compound, space group, functional, result
C20H17NO, "P-1, triclinic", r2SCAN+rVV10, avg. Bader vol. (C) 10.5 Å3; avg. Bader vol. (H) 6.4 Å3; avg. Bader vol. (O) 17.7 Å3; avg. Bader vol. (N) 14.4 Å3
Ba4Al3Sn, "Pmm2, orthorhombic", r²SCAN, avg. Bader vol. (Ba) 34.7 Å3; avg. Bader vol. (Al) 40.6 Å3; avg. Bader vol. (Sn) 50.4 Å3
Sc3C2, R-3m, r2SCAN+rVV10, avg. Bader vol. (Sc) 14.7 Å3; avg. Bader vol. (C) 19.6 Å3
Ru4PdGa5, P4/mmm, r²SCAN, avg. Bader vol. (Ru) 16.2 Å3; avg. Bader vol. (Pd) 16.7 Å3; avg. Bader vol. (Ga) 11.0 Å3
CrMnPt6, "P4/mmm, tetragonal", r²SCAN, avg. Bader vol. (Cr) 9.4 Å3; avg. Bader vol. (Mn) 9.6 Å3; avg. Bader vol. (Pt) 16.7 Å3
Sn2OBrF, "Cmme, orthorhombic", r²SCAN, avg. Bader vol. (Sn) 20.9 Å3; avg. Bader vol. (O) 13.8 Å3; avg. Bader vol. (Br) 32.9 Å3; avg. Bader vol. (F) 13.9 Å3
La2Ni4Si3P, "P4mm, tetragonal", r²SCAN, avg. Bader vol. (La) 19.7 Å3; avg. Bader vol. (Ni) 13.5 Å3; avg. Bader vol. (Si) 16.2 Å3; avg. Bader vol. (P) 18.2 Å3
LiAcOS, P4/nmm, r²SCAN, avg. Bader vol. (Li) 3.5 Å3; avg. Bader vol. (Ac) 23.1 Å3; avg. Bader vol. (O) 14.0 Å3; avg. Bader vol. (S) 35.3 Å3
Ca6ThTe8, Fm-3m, r2SCAN+rVV10, avg. Bader vol. (Ca) 14.8 Å3; avg. Bader vol. (Th) 23.7 Å3; avg. Bader vol. (Te) 49.6 Å3
ZrTiTa2, F-43m, r²SCAN, avg. Bader vol. (Zr) 16.4 Å3; avg. Bader vol. (Ti) 12.8 Å3; avg. Bader vol. (Ta) 23.6 Å3
Mg3Zr12Zn, "P4/mmm, tetragonal", r²SCAN, avg. Bader vol. (Mg) 6.6 Å3; avg. Bader vol. (Zr) 25.7 Å3; avg. Bader vol. (Zn) 23.2 Å3
HfV4B2, "Cmmm, orthorhombic", r²SCAN, avg. Bader vol. (Hf) 12.5 Å3; avg. Bader vol. (V) 11.9 Å3; avg. Bader vol. (B) 11.8 Å3
RbPa3S6, P21/m, r2SCAN+rVV10, avg. Bader vol. (Rb) 26.4 Å3; avg. Bader vol. (Pa) 20.4 Å3; avg. Bader vol. (S) 28.4 Å3
NaAuGeTe3, P21/m, r2SCAN+rVV10, avg. Bader vol. (Na) 11.0 Å3; avg. Bader vol. (Au) 25.8 Å3; avg. Bader vol. (Ge) 21.2 Å3; avg. Bader vol. (Te) 39.5 Å3
Ni9InGe2, "P4/mmm, tetragonal", r²SCAN, avg. Bader vol. (Ni) 11.1 Å3; avg. Bader vol. (In) 13.8 Å3; avg. Bader vol. (Ge) 12.4 Å3
ZrTiCo, "Imma, orthorhombic", r²SCAN, avg. Bader vol. (Zr) 16.1 Å3; avg. Bader vol. (Ti) 12.9 Å3; avg. Bader vol. (Co) 19.4 Å3
CoPt3Te8, "C2/m, monoclinic", r2SCAN+rVV10, avg. Bader vol. (Co) 12.4 Å3; avg. Bader vol. (Pt) 21.0 Å3; avg. Bader vol. (Te) 27.2 Å3
AlGe, Cm, r²SCAN, avg. Bader vol. (Al) 9.4 Å3; avg. Bader vol. (Ge) 32.2 Å3
Sc3NiAu2Zn3, "P-62m, hexagonal", r²SCAN, avg. Bader vol. (Sc) 11.2 Å3; avg. Bader vol. (Ni) 17.0 Å3; avg. Bader vol. (Au) 27.6 Å3; avg. Bader vol. (Zn) 16.4 Å3
FeCm2SbO7, Imma, r2SCAN+U, avg. Bader vol. (Fe) 8.0 Å3; mean Bader volume per curium atom 16.7 Å3; avg. Bader vol. (Sb) 9.1 Å3; avg. Bader vol. (O) 13.0 Å3
TlAsS2, P21/c, r2SCAN+rVV10, avg. Bader vol. (Tl) 29.5 Å3; avg. Bader vol. (As) 20.0 Å3; avg. Bader vol. (S) 26.8 Å3
Ge2B2O5, "P1, triclinic", r²SCAN, avg. Bader vol. (Ge) 19.8 Å3; avg. Bader vol. (B) 1.3 Å3; avg. Bader vol. (O) 13.4 Å3
Sc8Co2Al, "C2/m, monoclinic", r²SCAN, avg. Bader vol. (Sc) 15.2 Å3; avg. Bader vol. (Co) 34.5 Å3; avg. Bader vol. (Al) 41.2 Å3
MnRu5Al6, "Cmmm, orthorhombic", r²SCAN, avg. Bader vol. (Mn) 13.5 Å3; avg. Bader vol. (Ru) 22.9 Å3; avg. Bader vol. (Al) 5.5 Å3